transition-state theory on rev-vdW-DF2//r²SCAN+rVV10 predicts that the reaction SiMe2(C2H4CF3)(NMe2) → C7H15F3NSi* + H* (by C-H scission, on the surface's metal atoms; SiMe2(C2H4CF3)(NMe2) = (dimethylamino)dimethyl(3,3,3-trifluoropropyl)silane) on clean TiN (100) facet (1.16 nm² periodic slab, gas held at 10 Pa) (remark: this method missed its lab check on sticking probabilities; assumes that the H is carried off) has a log10 of the net rate per site in s⁻¹, ignoring competing reactions (150 °C) of -8.0, a log10 of the net rate per site in s⁻¹, ignoring competing reactions (250 °C) of -7.3, a log10 of the net rate per site in s⁻¹, ignoring competing reactions (350 °C) of -6.7 and a log10 of the net rate per site in s⁻¹, ignoring competing reactions (450 °C) of -6.3.

transition-state theory on rev-vdW-DF2//r²SCAN+rVV10 predicts that the reaction O-H* + Ru(EtCp)2 → O-Ru(EtCp)* + EtCpH (Ru(EtCp)2 = bis(ethylcyclopentadienyl)ruthenium) at a full inhibitor layer of aniline (bound by aniline + OH* → C6H6N* + H2O; 4.3 per nm²), less one molecule per cell, on a-InGaZnO4 with a surface OH coverage of 6.9 per nm² (1.16 nm² periodic slab, gas held at 10 Pa) (remark: not checked against measurements; a spectator ligand has slipped on or left its metal; an upper limit; from a constrained structure, not a true saddle; one patch of a glass that a learned potential made; the slab has a lower form; with estimated vibrations) has a log10 of the reverse rate constant in s⁻¹ (250 °C) of 11.9 and a log10 of the reaction probability per collision (250 °C) of -31.9.

r²SCAN+rVV10 gives the reaction F* + MoCl5 → Cl* + MoFCl4 at a full inhibitor layer of aniline (bound by aniline → aniline*; 0.9 per nm²) on a-Al2O3 surface covered with fluorine at 7.2 atoms/nm² (in-plane cell area 1.11 nm²) (remark: not checked against measurements; from a constrained structure, not a true saddle; one patch of a glass that a learned potential made; the products lie above the transition state; the slab has a lower form) a transition-state energy (relative to the separated reactants) of -0.44 eV and a shift of the transition-state energy by the inhibitor (inhibited less uninhibited surface, each at its best site) of 0.11 eV.

transition-state theory on HSE06-D3(BJ)//r²SCAN+rVV10 predicts that bis(N,N'-diisopropylacetamidinato)manganese adsorbed on a full inhibitor layer of (dimethylamino)trimethylsilane (bound by SiMe3(NMe2) + H* → SiC3H9* + C2H7N; 0.7 per nm²) on methylated amorphous SiO2 with 2.8 × 10¹⁴ Si-CH3/cm² and 1.4 × 10¹⁴ OH/cm² (SiOCH model) (1.45 nm² periodic slab, gas held at 10 Pa) (remark: not checked against measurements; one patch of a glass that a learned potential made; the slab may have a lower form; with estimated vibrations) has a log10 of the equilibrium fractional coverage by the intact molecule, ignoring reactions (250 °C) of -6.2.

r²SCAN+rVV10 gives the reaction Ru(tmm)(CO)3 → Ru(tmm)(CO)2* + CO* (Ru(tmm)(CO)3 = tricarbonyl(trimethylenemethane)ruthenium) at a full inhibitor layer of butanethiol (bound by BuSH → C4H9S* + ½ H2; 5.9 per nm²), less one molecule per cell, on clean Cu(100) (in-plane cell area 1.01 nm²) (remark: not checked against measurements; a product has no bond to the surface, and might desorb; the reference layer relaxed to a lower form) a reaction energy (from the separated reactants to the adsorbed products) of 1.37 eV.

transition-state theory on HSE06-D3(BJ)//r²SCAN+rVV10 gives the reaction Ru(tmm)(CO)3 → Ru(tmm)(CO)2* + CO (Ru(tmm)(CO)3 = tricarbonyl(trimethylenemethane)ruthenium) at a full inhibitor layer of butanethiol (bound by BuSH + F* → C4H9S* + HF; 4.2 per nm²), less one molecule per cell, on a-HfO2 surface covered with fluorine at 6.7 atoms/nm² (1.19 nm² periodic slab, gas held at 10 Pa) (remark: not checked against measurements; one patch of a glass that a learned potential made; the slab has a lower form; with estimated vibrations) a Arrhenius activation energy of the reaction from the adsorbed state (250 °C) of 1.87 eV, a log10 of the rate constant of the reaction from the adsorbed state in s⁻¹ (250 °C) of -5.3, a log10 of the reverse rate constant in s⁻¹ (250 °C) of 10.8 and a log10 of the reaction probability per collision (250 °C) of -16.6.

HSE06-D3(BJ)//r²SCAN+rVV10 gives the reaction C8H18O3P* + H* → C8H18 + HO3P* at a full inhibitor layer of octylphosphonic acid (bound by OctPO3H2 + NH2* → PC8H18O3* + NH3; 4.3 per nm²) on amorphous Si3N4, surface groups: 4.3 NH2/nm² + 4.3 NH/nm² (in-plane cell area 1.16 nm²) (remark: r2SCAN+rVV10 missed its lab check on layers' densities and losses; its edge-sharing tetrahedra may be unusually reactive; one patch of a glass that a learned potential made; the slab has a lower form) an activation barrier of 3.06 eV.

transition-state theory on optB88-vdW//r²SCAN+rVV10 gives the reaction Ru(PhEt)(Et-chd) → Ru(PhEt)* + Et-chd* (Ru(PhEt)(Et-chd) = (1-ethyl-1,4-cyclohexadiene)(ethylbenzene)ruthenium) on clean Co(0001) (1.47 nm² periodic slab, gas held at 10 Pa) (remark: r2SCAN+rVV10 missed its lab check on sticking probabilities; crowded by its periodic images; from a constrained structure, not a true saddle; the adsorbed molecule has a nearly broken bond; with estimated vibrations) a log10 of the net rate per site in s⁻¹, ignoring competing reactions (150 °C) of 2.7, a log10 of the net rate per site in s⁻¹, ignoring competing reactions (250 °C) of 4.1, a log10 of the net rate per site in s⁻¹, ignoring competing reactions (350 °C) of 4.1 and a log10 of the net rate per site in s⁻¹, ignoring competing reactions (450 °C) of 4.0.

r²SCAN+rVV10 predicts that the reaction MoOCl4 → MoOCl3* + Cl* on clean NiAl (110) facet (in-plane cell area 0.92 nm²) (remark: this method missed its lab check on barriers) has an activation barrier (from the adsorbed state) of 0.02 eV and a transition-state energy (relative to the separated reactants) of -3.21 eV.

r²SCAN+rVV10 gives the reaction [C3H2N2]H* + Hf(NMe2)4 → [C3H2N2]Hf(NMe2)3* + HNMe2 (Hf(NMe2)4 = tetrakis(dimethylamido)hafnium) at a full inhibitor layer of imidazole (bound by imidazole → C3H3N2* + ½ H2; 6.1 per nm²), less one molecule per cell, on clean W(110) (in-plane cell area 1.48 nm²) (remark: not checked against measurements) a transition-state energy (relative to the separated reactants) of 0.10 eV, an activation barrier (from the adsorbed state) of 1.30 eV, a reaction energy (from the separated reactants to the adsorbed products) of -0.33 eV and a reaction energy (from the separated reactants to the separated products) of -0.43 eV.

rev-vdW-DF2//r²SCAN+rVV10 predicts that the reaction Si-H* + B2H6 → Si-B2H5* + H2 on Si0.5Ge0.5(100)-(2×1), with one H on each dimer atom (1.22 nm² cell) (remark: r2SCAN+rVV10 missed its lab check on barriers; an approximate top, which may be no true saddle; one random arrangement of the alloy) has an activation barrier (from the adsorbed state) of 1.62 eV and a transition-state energy (relative to the separated reactants) of 1.41 eV.

transition-state theory on ωB97M-V//r²SCAN+rVV10 gives the reaction Si-H* + HfCp(NMe2)3 → Si-Hf(C5H5)(NMe2)2* + HNMe2 (HfCp(NMe2)3 = (cyclopentadienyl)tris(dimethylamido)hafnium) on (NH2 + H)/Si(100)-(2×1) (1 NH2 and 1 H per dimer, all NH2 on the same side of the row) (1.18 nm² periodic slab, gas held at 10 Pa) (remark: r2SCAN+rVV10 missed its lab check on sticking probabilities; a lower path may exist; with estimated vibrations) a log10 of the rate constant of the reaction from the adsorbed state in s⁻¹ (250 °C) of 1.0.